Simulation summary

When CoNi3In4 (Im-3m, cubic) is calculated with PBEsol, the average volume per atom is 14.9 Å3/atom.
When ScLaPt2Al2 (P-3m1) is calculated with vdW-DF3-opt1, the average volume per atom is 19.8 Å3/atom.
When TaW6 (R-3m) is calculated with HSE06, the average volume per atom is 16.1 Å3/atom.
We ran PET-MAD-S 1.6 (machine-learned potential) on TiSi2C3 (Pmm2) and found that its average volume per atom is 11.2 Å3/atom.